Simulation summary

With PBEsol, we obtain for a neutral antimony vacancy (VSb) in GST124 (R$\bar{3}$m) (28-atom simulation cell) a density of states within about 0.4 eV of the Fermi energy of 0.488 states/eV per atom.
With PBEsol, we obtain for neutral carbon at an interstitial site (C$_{i}$) in MoIr (R$\bar{3}$m) (32-atom simulation cell) a density of states within about 0.4 eV of the Fermi energy of 0.824 states/eV per atom.
Calculations on a freestanding sheet of FeC$_{2}$N$_{2}$Te$_{2}$ (C2/m) (layer number N = 1) with rev-vdW-DF2 (remark: doubtful) yield an electron effective mass of 0.69 m_0.
With LAK, we obtain for Bi substituting for W in NbWSe4 (P-6m2) (1 in 4) (remark: doubtful) a density of states within about 0.4 eV of the Fermi energy of 0.522 states/eV per atom.
Calculations on GaAlN$_{2}$ (P3m1) with PBE+D3(BJ) (remark: doubtful: it includes the strain energy of another functional's geometry) yield a formation energy of -0.94 eV per atom.
Calculations on a sheet of CdSnS2 (R3m) (3 layers) with r²SCAN+D3(BJ) (remark: doubtful) yield an E$_{vac}$ − E$_{VBM}$ of 6.47 eV.
With r2SCAN, we obtain for the (010) surface of AuCuSn2 (Imm2) (5.2 Å film) a density of states within about 0.2 eV of the Fermi energy of 0.564 states/eV per atom.
Calculations on Co8Si2VGe (Pm) with PBE yield a density of states within about 0.4 eV of the Fermi energy of 0.923 states/eV per atom, a spin polarization near E$_{F}$ of -9.49 % and a maximum local spin moment of 0.485 μ_B.